DFT results

## the reaction Ir(hfac)(CO)2(g) + 4 CH3CH(CH3)OH(g) → Ir(s) + 4 CH3C(CH3)O(g) + 3/2 C2H2(g) + 4 CO(g) + 6 HF(g), hfac: hexafluoroacetylacetonate
rev-vdW-DF2 results
remark: this method missed its lab check, putting depositions too far uphill
reaction energy from total electronic energies: 6.53 eV
ΔG at 200 °C with each gas at 1 bar: -2.43 eV
ΔG at 300 °C with each gas at 1 bar: -4.10 eV
ΔG at 400 °C with each gas at 1 bar: -5.77 eV

## the reaction N2H4* → 2 NH2* on Rh(111) precovered with 2.5 Me-amd per nm², 1.57 nm² cell, Me-amd: N,N'-dimethylacetamidinate
rev-vdW-DF2 results
length of the breaking N-N bond at the TS: 2.04 Å
transition-state imaginary-mode wavenumber with immobile slab atoms, sign dropped: 234 cm^-1
net charge on the adsorbate at the saddle point (Bader partitioning): -0.13 e
ZPVE correction to the forward barrier height: -0.12 eV

## luzonite-type Ga0.75Al0.25As, Ag_i, chemically ordered alloy
r2SCAN with HSE06 band edges results
remark: a lower state may be missing; the guest may have taken a host atom's site
lowest thermodynamically stable charge state: -1 e

## amorphous Ga-Zn-O with Ga:Zn = 1:2, O atom (of a hydroxyl; neighbours Zn at 1.91 Å (which has 4 O), Zn at 1.96 Å (4 O); H at 0.984 Å; 0.98 Å from the defect) at interstitial H (charge +1; as a hydroxyl; nearest metals Zn at 2.3 Å, Zn at 2.4 Å, Ga at 2.5 Å, Zn at 2.8 Å and Zn at 3.0 Å)
HSE06 on r2SCAN geometries results
remark: such values missed their lab check; a learned potential made the glass
C_Q(¹⁷O): 7.07 MHz
electric-field-gradient (EFG) asymmetry η: 0.34

## amorphous In-Ga-O with In:Ga = 1:5, O atom (neighbours Ga at 1.87 Å (which has 4 O), Ga at 1.98 Å (4 O), Ga at 1.99 Å (4 O), In at 2.28 Å (6 O); H at 2.28 Å; 2.28 Å from the defect) at an O vacancy holding two H (charge 0; as two H on metals; the missing O was bonded to 3 Ga; nearest metals Ga at 2.0 Å, Ga at 2.1 Å, Ga at 2.5 Å, Ga at 3.4 Å and In at 3.5 Å)
r²SCAN results
remark: such values missed their lab check; a learned potential made the glass
C_Q(¹⁷O): -1.76 MHz
electric-field-gradient (EFG) asymmetry η: 0.85

## amorphous Ga-Zn-O with Ga:Zn = 5:1, O atom (bonded to 3 Ga at 1.87 to 1.98 Å), defect-free, melt-quenched sample 7
r²SCAN results
remark: such values missed their lab check; a learned potential made the glass
C_Q(¹⁷O): 4.42 MHz
electric-field-gradient (EFG) asymmetry η: 0.44

## nickel silicide Ni3Si (space group #221), vacancy-mediated Ta diffusion, substitutional on the Ni site, paired with a Ni vacancy, chemical potentials limited by the elemental phases or spontaneous vacancy formation, competing compounds neglected
optB86b-vdW on r2SCAN geometries results
remark: the same calculation in r2SCAN missed its lab check; an upper bound; diffusion in real samples may be far faster
activation energy of diffusion with equilibrium vacancies, Ni-rich: 2.21 eV
activation energy of diffusion with equilibrium vacancies, Si-rich: 1.61 eV

## a-SiO2 (4.1 OH/nm²), band of the O-H stretch of hydrogen-bonded OH bonded to Si (one mode per cell) at the reacting site before the step O-H* + O-Hf(OMe)3* → (O)2Hf(OMe)2* + MeOH (earlier: Hf(OMe)4 monomer binds at O-H and loses OMe as MeOH), in-plane cell area of 1.5 nm²
rev-vdW-DF2 results
remark: one small patch, and a learned potential made the glass
mean bond distance of the stretching bonds: 1.001 Å

## amorphous Ga-Zn-O with Ga:Zn = 1:1, O atom (neighbours Ga at 1.75 Å (which has 3 O), Zn at 1.89 Å (4 O), Zn at 1.91 Å (4 O); 3.47 Å from the defect) at an O vacancy (charge +2; the missing O was bonded to 2 Ga and 1 Zn; nearest metals Zn at 2.0 Å, Ga at 2.2 Å, Ga at 2.9 Å, Zn at 3.3 Å and Ga at 3.5 Å)
HSE06 on r2SCAN geometries results
remark: such values missed their lab check; a learned potential made the glass; the sign means little, as η is near 1
C_Q(¹⁷O): -5.42 MHz
electric-field-gradient (EFG) asymmetry η: 1

## Ruddlesden-Popper Sr5Ti4O13 with 1 Sr replaced by Ca per 2 formula units, no residual stress, S.G. P1, a ≤ b in the ideal RP frame
GGA-PBEsol results
remark: not checked against measurements; includes local shifts around the defects
average polar displacement of Ti along a: 0.009 Å
polar displacement parallel to b averaged over titanium sites: 0.016 Å
mean Ti polar displacement along the c axis: 0.001 Å

## the reaction Ti(CH3CH(CH3)O)4* → Ti(CH3CH(CH3)O)3* + CH3CH(CH3)O* on Si-terminated C54-TiSi2(111) precovered with 2.8 CH3CH(CH3)O per nm², 1.82 nm² cell
rev-vdW-DF2 results
remark: the surface itself rearranges; the search may have missed a lower arrangement of the layer
r(Ti···O) of the scissile bond in the transition structure: 3.52 Å
transition-state imaginary-mode wavenumber with immobile slab atoms, sign dropped: 98 cm^-1
net charge on the adsorbate at the saddle point (Bader partitioning): -0.54 e
ZPVE correction to the forward barrier height: 0.05 eV

## hexagonal La2O3, Sc_La, charge +1, spin 1/2, about Cs symmetry, nucleus: Sc with 4 O at 1.99 to 2.02 Å, part of the defect, 3.15 Å from the atom with the most spin
DD-PBE0 on HSE06 geometries results
remark: not checked against measurements
e²qQ/h of ⁴⁵Sc: -31.8 MHz

## reaction Ni(tmeda)Cl2* → Ni(tmeda)Cl* + Cl* on Ni/Si-terminated NiSi(111) precovered with 3.9 I per nm², 1.54 nm² cell, tmeda: tetramethylethylenediamine
optB88-vdW//rev-vdW-DF2 results
remark: the same calculation in rev-vdW-DF2 missed its lab check on clean surfaces' barriers; it binds differently on the clean surface
ΔΔE_TS (covered − clean, each vs. gas phase): 0.79 eV

## ferroelectric orthorhombic HfO2, F_O-Sc_Hf complex, charge +1, spin 1/2, on the O site with 3 Hf at a mean 2.10 Å, about C1 symmetry, nucleus: Sc with 6 O at 2.08 to 2.27 Å and 1 F at 2.15 Å, part of the defect, 2.27 Å from the atom with the most spin
HSE results
remark: not checked against measurements; a lower, rearranged state exists; the electron may be partly the host's own
e²qQ/h of ⁴⁵Sc: 18.1 MHz
EFG asymmetry (V_xx − V_yy)/V_zz: 0.16

## hydroxylated α-Al2O3(1-102) (4.1 nm⁻² terminal OH, 4.1 nm⁻² bridging OH), etch step *Al + *OH + HI(g) → *Al-I + H2O(g) (HI turning OH into H2O), simulation cell of 1.22 nm²
RPBE//r2SCAN+rVV10 results
remark: not checked against measurements; a better way to the gas may need less; no saddle was found
ΔE_overall (maximum of later-state minus earlier-state energy, incl. desorption): 0.82 eV

## NH3-aided aqueous reaction of water with the SnO2 model cluster Sn(OH)3-OSn(OH)3 that breaks the Sn–O bond, hydrolysis reaction, 3 additional explicit waters, etchant concentration 1 mol/L
LC-ωPBE-D3(BJ)/SMD//B3LYP-D4 results
remark: this method missed its lab check; the change with temperature is unreliable; the metal has fewer neighbors than in many solids, so may react far more easily than its film; the metal may hold too few waters; ωB97M-V's barriers on metals are below measured ones; forms with a further bridge, which can be much lower, were left out
log10 of the pseudo-first-order Eyring rate constant per bond in s⁻¹ at 80 °C and 1 mol/L etchant: 5.7

## SiH3 adsorbed on Mo(321) precovered with 6.3 Br per nm², 1.11 nm² cell
rev-vdW-DF2 results
remark: this method missed its lab check on clean surfaces; the layer rearranges into a higher form than its reference, and a lower one may exist
formation energy w.r.t. SiH4(g) + H2(g): -1.60 eV
change in adsorption energy relative to the clean surface (positive = weaker binding): 0.83 eV

## ferroelectric LiTaO3 (space group R3c), Pt on Ta's site, with the pure elements as reservoirs
rev-vdW-DF2 with HSE06 band edges results
remark: not checked against measurements
defect formation enthalpy with the Fermi energy at midgap: 9.09 eV
favoured charge state with the Fermi energy at the middle of the band gap: -1 e

## molybdenum phosphide MoP (space group #187), vacancy-mediated Zn diffusion, substitutional on the P site, paired with a P vacancy, chemical potentials limited by the elemental phases or spontaneous vacancy formation, competing compounds neglected
RPBE on r2SCAN geometries results
remark: the same calculation in r2SCAN missed its lab check; diffusion in real samples may be far faster
activation energy of diffusion with equilibrium vacancies, Mo-rich: 3.37 eV
activation energy of diffusion with equilibrium vacancies, P-rich: 4.62 eV

## HI on Ru(0001) precovered with C5HF6O2 (hfac) at 1.3 per nm², 1.59 nm² cell, hfac: hexafluoroacetylacetonate
r2SCAN+rVV10//rev-vdW-DF2 results
remark: the same calculation in rev-vdW-DF2 missed its lab check on clean surfaces
ΔE_ads (negative for stable adsorption): -1.16 eV

## W substituting for Ru at the Σ9 (221)[1-10] symmetric tilt grain boundary in CsCl-type RuAl, 3.75 solute atoms per nm²
PBEsol + Landauer transport results
remark: the same calculation in r2SCAN missed its lab check on pure metals' clean boundaries; may not be converged
RA_doped − RA_clean: 0.855 fΩ m²
AR: 1.67 fΩ m²
mean probability of electron backscattering at the interface: 69.8 %
ballistic Landauer conductance per unit area: 0.4168 ×10¹⁵ S/m²

## (10-10) face of beta-Si3N4 bearing 4.5 NH2 and 4.5 NH species per square nanometre, C atom (in C5H7O2, which has no bond to the surface; bonded to O and 2 C; one of 2 alike) of reacted acetylacetone (enol) (split into C5H7O2 (with no bond to the surface) and H (on N)), adsorbed at an areal density of 0.76/nm²
HSE06 ΔSCF on r2SCAN+rVV10 geometries results
remark: not checked against measurements; other products may be lower
core-level C 1s binding-energy shift relative to C bonded to O and 2 C in gaseous Hacac, C-O 1.25 Å, C-C 1.43 to 1.50 Å: -2.08 eV

## an O vacancy with added F near the interface of Al2O3 on Ga-terminated GaAs(001), 0.1 Å into the amorphous Al2O3 from interface 1, the upper cation-terminated (001) face of GaAs against Al2O3
TASK results
remark: one site in one model; shallow levels aren't counted
thermodynamically stable charge state for E_F at the GaAs valence band maximum: 1 e
stable charge state at the CBM of GaAs: -1 e

## amorphous In-Ga oxide (In:Ga = 1:1), In atom (bonded to 5 O; 3.40 Å from the defect) at an O vacancy (charge 0; the missing O was bonded to 2 In and 2 Ga; nearest metals In at 2.0 Å, Ga at 2.0 Å, Ga at 2.4 Å, In at 2.9 Å and In at 3.4 Å)
r²SCAN results
remark: not checked against measurements; a learned potential made the glass; with the core hole its sign may differ
initial-state In 1s core-level shift (CLS) from the mean In binding energy in the defect-free film: 0.17 eV
initial-state In 1s core-level shift (CLS) from the same atom's binding energy in the pristine structure: 0.01 eV

## Ta(110) with a terrace Cl coverage of 3.3 nm⁻², etch step *TaCl2 + *Cl → TaCl3(g) (the Ta is an adatom, and takes Cl from the terrace), surface area of 1.23 nm² per cell
RPBE//r2SCAN+rVV10 results
remark: not checked against measurements; a higher saddle may lie on the way; other bonds change too
forward activation energy: 0.59 eV
reverse barrier from the adsorbed products: 0.26 eV
max_(i<j) (E_j − E_i) along the reaction path, including desorption: 3.44 eV

## 4H-SiC, Sc_Si-O_i complex, 4H polytype, charge 0, spin 1/2, on the quasi-cubic site of Si, about Cs symmetry, nucleus: Si with 1 O at 1.66 Å and 3 C at 1.84 to 1.86 Å, 2.66 Å from the atom with the most spin
DD-PBE0 on HSE06 geometries results
remark: the isotropic part lacks core polarization
isotropic ²⁹Si hyperfine parameter A_iso: -34.2 MHz
b(²⁹Si) (A∥ = a + 2b): -4.54 MHz

## shorted metal-ferroelectric-metal structure of Pca2_1 Hf0.5Zr0.5O2(001) with O-terminated RuO2(100) as top and bottom electrodes, 8 cation planes thick, ordered alloy, rutile RuO2 strained to fit the film, abrupt single-domain model, polarization counted from cubic fluorite, with 1 O removed for each outermost cation at its top interface, polarized away from the top interface, planes counted from the interface that the polarization points away from
r2SCAN+rVV10 results
remark: not checked against measurements; an electrode reconstructed
average cation Bader charge in cation layer 1: 2.57 e
average cation Bader charge in cation layer 2: 2.67 e
average cation Bader charge in cation layer 3: 2.67 e
average cation Bader charge in cation layer 4: 2.67 e
average cation Bader charge in cation layer 5: 2.67 e
average cation Bader charge in cation layer 6: 2.67 e

## Si3H8* → SiH3SiH2SiH2* + H* on Cl-precovered Co/Si-terminated CoSi(100) (8.5 Cl/nm²), in-plane cell area 1.17 nm²
r2SCAN+rVV10//rev-vdW-DF2 results
remark: the same calculation in rev-vdW-DF2 missed its lab check on clean surfaces' barriers; the surface itself rearranges; it may split as it lands; the layer rearranges into a higher form than its reference, and a lower one may exist; the slab's lower magnetic state isn't used
activation energy (E_a) relative to the adsorbed reactant state: 0.88 eV

## Ga2O3 in the amorphous state, reaction Ga-O + HBr → Ga-Br + H-O of one molecule with one Ga-O bond, at one 1.79 Å bond picked for a low transition state and for a low product, with the attacked Ga bonded to 4 O, and the leaving O to 2 Ga at an angle of 103° to the bond, before the molecule comes
r2SCAN+rVV10 results
remark: a learned potential made the glass
net Bader charge of the gallium atom under attack: 1.90 e
leaving O Bader charge: -1.23 e

## hydroxyl-covered anatase TiO2(001) with a terminal OH density of 4.7 × 10¹⁴ cm⁻², Ta atom (in C10H31N5Ta; bonded to 5 N, and to O of the surface) of reacted Ta(NMe2)5 (turned into C10H31N5Ta (with H from the slab, on O)), adsorbed at an areal density of 0.78/nm²
HSE06 ΔSCF on r2SCAN+rVV10 geometries results
remark: its lab check passed, but had no case like this; the real surface's full reconstruction is left out; its calibration, in a metal, may not carry over; other products may be lower; less sure for a transition metal in a compound
Ta 4f7/2 core-level binding energy (CLBE, from the surface's pre-adsorption vacuum level, aligned to one measured peak): 29.83 eV

## hydroxyl-covered monoclinic ZrO2(-111) with a bridging OH density of 4.5 × 10¹⁴ cm⁻², surface O atom (bonded to Zr, and to Hf of the adsorbate; 0.7 Å above the adsorbate-free surface's top heavy atom; one of 2 alike) beside the adsorbed product of the step O-H* + O-HfCl3* → (O)2HfCl2* + HCl (earlier: HfCl4 binds at O-H and loses Cl as HCl), adsorbed at an areal density of 0.75/nm²
r2SCAN on r2SCAN+rVV10 geometries results
remark: the product may have lower forms
initial-state Bader charge of O (no core hole): -1.19 e
Bader atomic charge q(O) in the core-hole final state, hole charge counted: -0.73 e
max–min spread in initial-state O 1s chemical shifts among like atoms: 0.29 eV

## intermetallic IrAl (space group #221), migration of the Ar interstitial, highest saddle point along the three-dimensional migration path, Ar adjacent to 4 Al and 2 Ir
r²SCAN results
remark: the real crystal is probably full of vacancies, unlike this ideal one; rough, from a coarse k-mesh
Ω_rel: 30.9 Å^3